Calculations on one impact of a neutral 25 eV Ar atom on silanol-bearing (4.9 single SiOH per nm²) α-cristobalite SiO<sub>2</sub>(101) given 4.9 HCl per nm² (normal incidence, aimed 0.1 Å from the highest Si atom, on a line passing 1.42 Å from Cl 2.3 Å above the top and 0.07 Å from H 0.8 Å above the top, slab at 0 K, depth measured below the host's highest atom, negative above it) with r²SCAN molecular dynamics (remark: one trajectory, not a mean) yield a projectile d<sub>NN</sub> (t = 1.2 fs) of 3.70 Å, a projectile d<sub>NN</sub> (t = 7.1 fs) of 3.11 Å, a projectile d<sub>NN</sub> (t = 13 fs) of 2.56 Å, a projectile d<sub>NN</sub> (t = 19 fs) of 2.12 Å, a projectile d<sub>NN</sub> (t = 24 fs) of 1.96 Å and a projectile d<sub>NN</sub> (t = 26.7 fs) of 1.99 Å.
Calculations on one impact of a neutral 25 eV Ar atom on Mo(110) without adsorbates (perpendicular incidence, nominal impact point 0.1 Å from the topmost Mo, incidence axis 0.10 Å from Mo in the top layer and 1.47 Å from Mo 2.1 Å below that layer, T<sub>s</sub> = 0 K, depth zero at the host's topmost atom and increasing into the bulk) with r²SCAN molecular dynamics (remark: one trajectory, not a mean) yield a projectile d<sub>NN</sub> (t = 41.7 fs) of 2.60 Å, a projectile d<sub>NN</sub> (t = 53.7 fs) of 3.57 Å, a projectile d<sub>NN</sub> (t = 65.3 fs) of 4.03 Å and a projectile d<sub>NN</sub> (t = 76.8 fs) of 4.53 Å.
With r²SCAN molecular dynamics, we obtain for one impact of a neutral 25 eV He atom on reconstructed β-Si<sub>3</sub>N<sub>4</sub>(0001) surface, free of adsorbates (projectile launched perpendicular to the surface, aimed to miss nitrogen 0.8 Å deep by 1.78 Å and silicon 1.9 Å deep by 0.46 Å, 0 K substrate, depths taken from the highest host atom, negative above it) (remark: the pseudopotentials make the closest collision's repulsion too low; one trajectory, not a mean) a projectile d<sub>NN</sub> (t = 11.3 fs) of 1.29 Å, a projectile d<sub>NN</sub> (t = 13.9 fs) of 1.58 Å, a projectile d<sub>NN</sub> (t = 21 fs) of 1.48 Å, a projectile d<sub>NN</sub> (t = 28.6 fs) of 1.81 Å, a projectile d<sub>NN</sub> (t = 35.6 fs) of 2.70 Å and a projectile d<sub>NN</sub> (t = 42.5 fs) of 3.01 Å.
Calculations on one impact of a neutral 50 eV Ar atom on free sheet of graphene (at normal incidence, aiming point 0.1 Å from the center of the largest gap between surface atoms, line of incidence 1.32 and 1.36 Å from two surface C atoms, substrate at 0 K, depths relative to the highest substrate atom, positive into the substrate) with r²SCAN molecular dynamics (remark: one trajectory, not a mean) yield a projectile d<sub>NN</sub> (t = 41.2 fs) of 2.45 Å, a projectile d<sub>NN</sub> (t = 81.8 fs) of 2.85 Å, a projectile d<sub>NN</sub> (t = 115.4 fs) of 2.78 Å, a projectile d<sub>NN</sub> (t = 137.8 fs) of 2.87 Å, a projectile d<sub>NN</sub> (t = 158.7 fs) of 3.30 Å and a projectile d<sub>NN</sub> (t = 178.9 fs) of 3.47 Å.
Calculations on one impact of a neutral 5 eV H atom on GaN(0001) with θ(Cl) = 3/4 ML, 1 ML being one per top Ga (θ<sub>i</sub> = 0°, aimed at a spot 0.1 Å from the highest-lying Ga atom, trajectory line 1.78 Å from Cl lying 1.8 Å above the top and 1.85 Å from Cl lying 1.8 Å above the top, T = 0 K, depth counted down from the host's highest atom, negative above it) with r²SCAN molecular dynamics (remark: one trajectory, not a mean) yield a projectile d<sub>NN</sub> (t = 0.3 fs) of 2.96 Å, a projectile d<sub>NN</sub> (t = 2.3 fs) of 2.48 Å, a projectile d<sub>NN</sub> (t = 4.4 fs) of 2.10 Å, a projectile d<sub>NN</sub> (t = 6.5 fs) of 1.85 Å, a projectile d<sub>NN</sub> (t = 8.7 fs) of 1.65 Å and a projectile d<sub>NN</sub> (t = 11.4 fs) of 1.05 Å.
Calculations on one impact of a neutral 25 eV Ar atom on p(2×2)-reconstructed Si(100) (initially bare, buckled dimers) after an uptake of 13.5 F atoms nm⁻² (incident along the normal, aimed at a point 0.1 Å from the highest atom, which is F, on a line that passes 0.10 Å from F 1.0 Å above the top and 1.01 Å from Si 0.2 Å below the top, slab at 0 K, depths below the host's highest atom, negative above it) with r²SCAN molecular dynamics (remark: one trajectory, not a mean) yield a projectile d<sub>NN</sub> (t = 1.2 fs) of 3.22 Å, a projectile d<sub>NN</sub> (t = 7.1 fs) of 2.57 Å, a projectile d<sub>NN</sub> (t = 13.1 fs) of 1.95 Å, a projectile d<sub>NN</sub> (t = 19.9 fs) of 1.54 Å, a projectile d<sub>NN</sub> (t = 36.5 fs) of 2.51 Å and a projectile d<sub>NN</sub> (t = 61.2 fs) of 2.52 Å.
Calculations on one impact of a neutral 15 eV Ar atom on Si0.5Ge0.5(100)-(2×1), with one Cl on each dimer atom (incident along the normal, on a line that passes 0.53 Å from Cl 2.0 Å above the top and 1.22 Å from Ge at the top, slab at 0 K, depths below the host's highest atom, negative above it) with r²SCAN molecular dynamics (remark: one trajectory, not a mean) yield a projectile d<sub>NN</sub> (t = 1.3 fs) of 3.68 Å, a projectile d<sub>NN</sub> (t = 8.9 fs) of 3.04 Å, a projectile d<sub>NN</sub> (t = 16.6 fs) of 2.41 Å, a projectile d<sub>NN</sub> (t = 25 fs) of 1.88 Å, a projectile d<sub>NN</sub> (t = 29.2 fs) of 1.77 Å and a projectile d<sub>NN</sub> (t = 41.7 fs) of 2.18 Å.
Calculations on one impact of a neutral 50 eV Ar atom on adsorbate-free TiN(100) (incident at 75° from the normal, on a line that passes 1.24 Å from N at the top and 1.97 Å from Ti 0.2 Å below the top, slab at 0 K, depths below the host's highest atom, negative above it) with r²SCAN molecular dynamics (remark: one trajectory, not a mean) yield a projectile d<sub>NN</sub> (t = 0.8 fs) of 4.33 Å, a projectile d<sub>NN</sub> (t = 5 fs) of 4.19 Å, a projectile d<sub>NN</sub> (t = 9.2 fs) of 4.08 Å, a projectile d<sub>NN</sub> (t = 13.4 fs) of 3.92 Å, a projectile d<sub>NN</sub> (t = 17.6 fs) of 3.69 Å and a projectile d<sub>NN</sub> (t = 21.8 fs) of 3.48 Å.